DFT results

Task: estimate the PBE0-D4//rev-vdW-DF2 result for solid Au(C9H18N2)(hmds) (C9H18N2 has SMILES CC(C)N1[C-]=[N+](C(C)C)CC1) (molecular crystal, space group C2/c, 2 formula units per primitive cell) (remark: the same calculation in rev-vdW-DF2 missed its lab check on differences between like compounds).
Answer: ΔH_subl at T = 298 K 126.9 kJ mol⁻¹

Q: What does PBE0-D3(BJ)//ωB97X-D3(BJ) give for Co(CH2CHCH2)(CO)3 + SiH2I2 → CoI(CO)3 + SiH2ICH2CHCH2 (gas-phase ligand exchange) (remark: not checked against measurements)?
A: The enthalpy change of the reaction at 298 K is -22.4 kJ mol⁻¹.

Q: What does r²SCAN with semicore states give for the 24 Zn atoms in amorphous In-Zn-O with In:Zn = 2:1 (pristine, quenched model 3) (remark: such values missed their lab check; a learned potential made the glass)?
A: The average absolute nuclear quadrupole coupling constant C_Q of ⁶⁷Zn across all sites is 23.7 MHz, the mean zinc-67 quadrupolar coupling magnitude C_Q for the 19 atoms with 4 oxygen nearest neighbours is 23.8 MHz and the mean zinc-67 quadrupolar coupling magnitude C_Q for the 4 atoms with 5 oxygen nearest neighbours is 15.7 MHz.

Task: estimate the r²SCAN ΔSCF on r²SCAN+rVV10 geometries result for a Xe atom (no bond to the surface) of reacted XeF2 (split into Xe (with no bond to the surface) and 2 × F (on Si)) on bare Si0.5Ge0.5(100), with buckled dimers (p(2×2)) (coverage 0.82 per nm²) (remark: not checked against measurements; one random arrangement of the alloy; other products may be lower).
Answer: shift in Xe 3d5/2 core ionisation energy relative to xenon attached to 2 F in XeF2 gas -4.35 eV, initial-state part of BE(Xe 3d5/2) − BE(3d5/2 of Xe bonded to 2 F in XeF2 gas) -2.66 eV and final-state contribution to the Xe 3d5/2 core-level shift relative to Xe bonded to 2 F in gas-phase XeF2 -1.69 eV

Task: estimate the r²SCAN result for an O atom (bonded to 1 In and 3 Zn; 3.87 Å from the defect) at an O vacancy (charge +2; the missing O was bonded to 2 In and 2 Zn; nearest metals In at 2.2 Å, Zn at 2.3 Å, Zn at 2.5 Å, In at 2.7 Å and Zn at 2.9 Å) in amorphous In-Zn-O with In:Zn = 1:1 (remark: not checked against measurements; a learned potential made the glass; includes a lasting rearrangement of the glass; without the cell's charged background, about 0.2 eV higher per unit of positive charge; with the core hole its sign may differ).
Answer: ΔE_B(O 1s, initial state) with respect to the pristine-film O average 0.39 eV and initial-state contribution to the O 1s binding energy shift, referenced to the same atom with no defect present 0.31 eV

Task: estimate the r²SCAN+rVV10 result for the reaction N-H* + TiCp(NMe2)3 → N-Ti(C5H5)(NMe2)2* + HNMe2 (first ligand exchange) on β-Si3N4(0001) with 6.0 NH2 and 6.0 NH per nm² (1.50 nm² cell) (remark: this method missed its lab check on barriers).
Answer: activation energy E_a measured from the adsorbed state 1.52 eV, transition-state energy relative to the separated reactants 0.69 eV and reverse activation barrier E_a,r with respect to the adsorbed products 0.06 eV

Task: estimate the LAK on r²SCAN geometries result for InAlP2 (P-4m2) with Te on 1.56% of the P sites (3.4×10²⁰ cm⁻³) (ordered alloy, periodic array of neutral dopants, at the undoped r2SCAN lattice, no spin-orbit coupling) (remark: the same calculation in HSE06 missed its lab check).
Answer: cc component of the optical mass tensor for undoped host bands rigidly filled to the same electron density 0.331 m0 and in-plane (⊥ c) electron optical mass for the rigid-band host at equal carrier concentration 0.555 m0

Task: estimate the HSE result for interstitial Mn in cubic BAs in F-43m (in the lowest form on its migration path) (remark: not checked against measurements).
Answer: minimum principal component of the elastic dipole tensor for q = 0 (positive = expansive) 8.5 eV, intermediate eigenvalue of the elastic dipole tensor in charge state 0 (positive for lattice expansion) 8.5 eV and maximum eigenvalue of the elastic dipole tensor P_ij for q = 0 (positive = expansive) 12.7 eV

Task: estimate the ωB97M-V/SMD//B3LYP-D4 result for the cleavage of the Hf-N bond by aqueous F⁻ in the HfF3-NHHf(OH)3 cluster model of an oxidized Hf nitride surface (3 added explicit waters, c(etchant) = 1 mol/L, via initial addition of the new group to the metal) (remark: this method missed its lab check; the metal has fewer neighbors than in many solids, so may react far more easily than its film; the metal may hold too few waters; ωB97M-V's barriers on metals are below measured ones; forms with a further bridge, which can be much lower, were left out).
Answer: electronic part (gas phase) of the Gibbs activation barrier at 25 °C 86.0 kJ mol⁻¹, implicit solvation term in ΔG‡ (25 °C) -3.2 kJ mol⁻¹, zero-point component ΔE_ZPE of the Gibbs activation energy at 25 °C 5.5 kJ mol⁻¹, thermal enthalpy term in the activation free energy at 25 °C -6.6 kJ mol⁻¹ and entropic contribution (−TΔS‡) to the Gibbs free energy of activation at 25 °C 15.2 kJ mol⁻¹

Task: estimate the PBEsol with spin–orbit coupling + Landauer transport result for F at the Σ13(510)[001] symmetric tilt GB in bcc W (interstitial, 1.3 solute atoms/nm²) (remark: the same calculation in r2SCAN missed its lab check on pure metals' clean boundaries; may not be converged).
Answer: solute-induced increase in specific grain boundary resistance 0.517 fΩ m², resistance–area product (RA) 1.46 fΩ m², mean electron reflection probability 54.2 % and Landauer conductance per unit area 0.3717 ×10¹⁵ S/m²

Q: What does r²SCAN+rVV10 give for a single tungsten adatom on copper (110) subjected to 3% in-plane biaxial compression (remark: this method missed its lab check on metal adatoms; one such structure, met by chance)?
A: The E_ads relative to the isolated atom, incorporated or surface-restructured configuration is -4.760 eV.

Q: What does LAK on r²SCAN geometries give for a Ga atom (bonded to 4 O; 3.77 Å from the defect) at interstitial H (charge -1; as H on metal; nearest metals Zn at 1.7 Å, Zn at 2.0 Å, Zn at 2.4 Å, Zn at 2.5 Å and Zn at 2.9 Å) in amorphous Ga-Zn-O with Ga:Zn = 1:5 (remark: such values missed their lab check; a learned potential made the glass; usually not the lowest form at this charge; the sign means little, as η is near 1)?
A: The ⁷¹Ga quadrupolar coupling constant C_Q is -12.0 MHz.